DFT results

lithium gadolinium oxide (LiGdO2) (Pnma, #62) was studied in r2SCAN, with HSE06's ε∞, where its maximum zone-center phonon frequency with LO-TO splitting equals 703 cm⁻¹.